DFT results

According to DFT (r2SCAN), the V-W compound VW (#129) has a ρλ along the worst axis of 6.23 ×10⁻¹⁶ Ω m².

According to DFT (r2SCAN), the Ti-Cr-Ni compound TiCr2Ni9 (#123) has a ρλ along the worst axis of 27.3 ×10⁻¹⁶ Ω m² and a spin polarization P of the electric current of 17 %.

According to DFT (r2SCAN), the Ba-Pt-Ag compound Ba3PtAg (#65) has a ρλ along the worst axis of 66.0 ×10⁻¹⁶ Ω m².

At the DFT (r2SCAN) level, Y8MgNi2Al (Imm2) shows a ρλ along the worst axis of 51.8 ×10⁻¹⁶ Ω m².

At the DFT (r2SCAN) level, La4Zn2Al (R-3m) shows a ρλ along the worst axis of 42.2 ×10⁻¹⁶ Ω m².

According to DFT (r2SCAN), La4Sn2P (C2/m) has a ρλ along the worst axis of 54.4 ×10⁻¹⁶ Ω m² and a spin polarization P of the electric current of 17 %.

According to DFT (r2SCAN), Cu4Te5Se (Pmmn) has a ρλ along the worst axis of 31.4 ×10⁻¹⁶ Ω m².

According to DFT (r2SCAN), yttrium molybdenum gallium carbide (Y4Mo2Ga3C3) (#15) has a ρλ along the worst axis of 58.1 ×10⁻¹⁶ Ω m².

According to DFT (r2SCAN), the Y-Rh-Pt compound Y3Rh2Pt (#123) has a ρλ along the worst axis of 15.6 ×10⁻¹⁶ Ω m².

According to DFT (r2SCAN), the Zr-V-Rh compound Zr2VRh (#123) has a ρλ along the worst axis of 21.9 ×10⁻¹⁶ Ω m².

According to DFT (r2SCAN), Pd6Sn2P (P-62m) has a ρλ along the worst axis of 27.9 ×10⁻¹⁶ Ω m².

According to DFT (r2SCAN), MnPdCu6 (P-6m2) has a ρλ along the worst axis of 13.0 ×10⁻¹⁶ Ω m² and a spin polarization P of the electric current of 26 %.

At the DFT (r2SCAN) level, iron ruthenium phosphide (FeRu6P4) (#187) shows a ρλ along the worst axis of 47.4 ×10⁻¹⁶ Ω m².

At the DFT (r2SCAN) level, the Hf-Ti-Rh compound Hf2TiRh3 (#164) shows a ρλ along the worst axis of 7.11 ×10⁻¹⁶ Ω m².

At the DFT (r2SCAN) level, Mg2Al3Si2 (C2/m) shows a ρλ along the worst axis of 17.2 ×10⁻¹⁶ Ω m².

At the r2SCAN+rVV10 level, Zr2SiAsSe2 (#115) shows a ρλ along the worst axis of 65.0 ×10⁻¹⁶ Ω m².